Formula, Space group, System, Theory, Remark, Result
pristine InP(110), -, "reaction Be (adatom) + In (top layer) → Be (top layer) + In (adatom) (incorporation of an adatom), 1.47 nm² cell", r2SCAN+rVV10, -, mean length of the Be atom's bonds to the host (as an adatom) 2.28 Å; mean length of the Be atom's bonds to the host (in the top layer) 2.14 Å
"Zr adatom on a free-standing 1T-HfS2 monolayer with a nearest-neighbour S divacancy across the layer, one vacancy in the top and one in the bottom face", -, -, RPBE on r2SCAN+rVV10 geometries, not checked against measurements; a trap on the path costs more to leave, "ΔE‡ for passage through the sheet, relative to the landing site 1.70 eV"
cubic gallium arsenide (GaAs), F-43m, "PKA on the As sublattice, bonded to 4 Ga, 144-atom cell at 0 K, kicked about 3° off [100], 52° from pointing at a bonded neighbour, on a line that passes 1.9 Å from the Ga atom 4.3 Å ahead, one trajectory after a recoil of 13.1 eV", DFT (r2SCAN), not checked against measurements, maximum potential energy along the trajectory relative to the perfect crystal 11.16 eV
amorphous In-Ga-Zn oxide (In:Ga:Zn = 2:2:1), -, "O atom (bonded to 1 In, 1 Ga and 2 Zn at 1.91 to 2.08 Å), defect-free, quenched sample 2", LAK on r2SCAN geometries, such values missed their lab check; a learned potential made the glass, C_Q (e²qQ/h) of ¹⁷O -1.89 MHz
gaseous SiF(NMe2)2, -, name: bis(dimethylamido)fluorosilicon, ωB97M-V//ωB97X-D3(BJ), -, ΔE for cation relaxation from the neutral equilibrium structure -1.56 eV; change in anion energy upon geometry optimization from the neutral structure -0.79 eV
"Br⁻ formation from gaseous AsOBr by electron-induced ion-pair dissociation, leaving AsO⁺", -, -, ωB97M-V//ωB97X-D3(BJ), not checked against measurements, 0 K thermochemical threshold energy 7.86 eV
clean Ru(0001), -, "benzenethiol adsorbed, 1.01 nm² cell", r2SCAN+rVV10, -, "shift in the slab cell's dipole moment caused by adsorption (positive end towards vacuum counted as positive) 0.72 e Å; work function change upon adsorption -1.33 eV; ΔZPE for adsorption -0.08 eV; adsorption entropy ΔS_ads at 250 °C and 1 bar, harmonic approximation -218 J/(mol K)"
MoO2Cl2 on unpassivated In0.5Ga0.5As(110), -, "coverage 0.69 per nm², intact", ωB97M-V//r2SCAN+rVV10, the same calculation in r2SCAN+rVV10 missed its lab check; the alloy is an ordered stand-in, adsorption energy (negative if bound) -1.49 eV
L12 scandium trialuminide, -, Zn_Sc defect, DFT (PBEsol), not checked against measurements, "trace of the relaxation volume tensor 0.0 Å^3; dE_f/dε for biaxial strain in the (001) plane, tension positive 0 meV/%; strain coefficient of the formation energy for uniaxial stress along [100], tension positive 0 meV/%"
SiCl2OC(CH3)(CHC(CH3)(O)) adsorbed on Si-terminated MnP-type RhSi(011) (axes b < a < c), -, -, rev-vdW-DF2, "some starts fell apart, so it may be short-lived", intra-adsorbate O–Si bond length 1.66 Å; max. Si-Cl bond length (adsorbate) 2.33 Å
reactant complex of the gas-phase ligand exchange Ru(Me-amd)2(CO)2 + Al(CH3)3 → Ru(Me-amd)(CH3)(CO)2 + Al(Me-amd)(CH3)2, -, "singlet; Me-amd: N,N'-dimethylacetamidinate", ωB97X-D3(BJ), -, entropy relative to the separated reactants at 298 K and 1 bar -218.9 J/(mol K); Hirshfeld charge of the first reactant fragment 0.38 e
monoclinic zirconia, P2_1/c, "interstitial Cu diffusion, path: the lowest for long-range travel, charge +2", DFT (r2SCAN), a rival form or path lies close; the supercell may bias an open shell's anisotropy; not checked against measurements, "lowest eigenvalue of the saddle-point elastic dipole tensor relative to the orientation-averaged ground state (positive for lattice expansion) -4.7 eV; intermediate principal value of the saddle-point elastic dipole tensor relative to the orientation-averaged ground state (positive = expansive) 13.8 eV; maximum eigenvalue of the elastic dipole difference P_saddle − ⟨P_gs⟩, with ⟨ ⟩ the average over orientations (positive = expansive) 20.9 eV"
"Al0.67Sc0.33N with 18.8% cation-site Ge doping compensated by 6.25% cation-site vacancies in the layered-hexagonal (h-BN-type) phase, layers held planar", -, "stress-free, one quasi-random Al20Sc16Ge9N48 cell", r2SCAN+rVV10, -, volume/cation 22.25 Å^3; lattice constant ratio (c/a) 1.262
zb-GaN:In with In on 33.3% of cation sites, -, "stress-free, one quasi-random Ga32In16N48 cell", DFT (r2SCAN), the same calculation in HSE06 missed its lab check, calculated band gap (counting any defect levels) 1.1 eV
N on O's site in amorphous InGaZnO4 (cooled at 3 K/ps), -, "Fermi level at the conduction band minimum, against ½N2 and ½O2", DFT (r2SCAN), "a learned potential made the glass; not checked against measurements, and a related check on crystals missed; a single hole may be bound too weakly", "formation energy standard deviation among defect sites, charge 0 0.19 eV"
clean W(110), -, "reaction [C2H3O2]* + Mo(PhEt)2 → [C2H3O2]Mo(PhEt)* + PhEt (Mo(PhEt)2 = bis(ethylbenzene)molybdenum) at a full inhibitor layer of acetic acid (bound by AcOH → C2H3O2* + ½ H2; 7.4 per nm²), less one molecule per cell,, 1.48 nm² cell, gas at 10 Pa", transition-state theory on optB88-vdW//r2SCAN+rVV10, "not checked against measurements; from a constrained structure, not a true saddle; the top may be a constrained point on the way into the layer; the true top may be higher; with estimated vibrations", "log10 of net reaction events per site per second at 150 °C, disregarding competing reactions -31.5; log10 of net reaction events per site per second at 250 °C, disregarding competing reactions -26.0; log10 of net reaction events per site per second at 350 °C, disregarding competing reactions -22.3"
cyclo[CCHCH(O)CHCH] adsorbed on Mo(321), -, -, rev-vdW-DF2, -, shortest adsorbate-to-substrate O–Mo bond distance 2.15 Å; shortest adsorbate-to-substrate C–Mo bond distance 2.13 Å; shortest adsorbate-to-substrate H–Mo bond distance 2.12 Å; intra-adsorbate O–C bond length 1.50 Å; maximum C-C bond length within the adsorbate 1.53 Å; intra-adsorbate C–H bond length 1.14 Å
splitting of the silicon model compound SiH2(OH)-SiH2SiH3 at the Si-Si bond by HF in water, -, "3 further explicit waters, etchant at 1 mol/L, an alternative to the lowest path found, associative path", ωB97M-V/SMD//B3LYP-D4, this method missed its lab check, "free energy of activation ΔG_act (25 °C, max. rise from reactants or any prior minimum) 76.8 kJ/mol"
hexagonal gallium nitride (GaN), P6_3mc, "As substituting for Ga at an IDB*-type inversion domain boundary on (10-10), charge 0", DFT (r2SCAN), not checked against measurements, "E_seg at the site nearest the fault plane, negative for binding -0.348 eV"
MgO, Fm-3m, "Mn on Mg's site, charge +2, 3 unpaired electrons, no free-carrier scattering, 1e20 defects/cm³, 300 K, relaxation-time approximation", r2SCAN + T-matrix and Boltzmann transport, this method missed its lab check on dopants that give free carriers; the defect's scattering is probably a little low; leaves out scattering by the defect's spin or reorientation, phonon frequency f_50 at 50% of the accumulated κ_ph 5.7 THz; cutoff phonon mean free path for 50% accumulation of κ_lat 35 nm
"fluorinated ZnO(10-10) (wurtzite, rearranged, with F) + 1.5 adsorbed HF per nm²", -, 1.34 nm² cell, r2SCAN+rVV10, "a rebuilt layer, which a real surface needn't reach", "change in the vacuum level from the unmodified surface, with potentials aligned deep in the slab -0.28 eV"
interstitial H near the interface of SiO2 with the ±c faces of 4H-SiC, -, "1.5 Å into the amorphous SiO2 from interface 2, the C face, (000-1), of 4H-SiC against SiO2, bonded to 2 O at charge +1, bonded to 1 O at charge -1, Fermi level at the VBM of 4H-SiC, against H2 molecules", DFT (r2SCAN), "one site in one model; the H stays a proton, with its electrons on the stack's own atoms; not checked against measurements", E_f (q = 0) 1.02 eV
GeAsSe, Pnna, interstitial Si, DD-RSH-CAM, a further charge may be stable; a lower state may be missing; the guest may have taken a host atom's site; this method missed its lab check, lower end of the stable charge-state range 0.00 e
otherwise hydrogen-terminated Si(110) surface, -, "band of the rock of SiH2 bonded to Cl and Ge (one mode per cell) at the reacting site before the step SiH2Cl* → SiH* + HCl(g) (at two bonded surface atoms (Ge-SiH2Cl and Ge-H)), 1.3 nm² cell", DFT (PBEsol), -, harmonic frequency ω 452 1/cm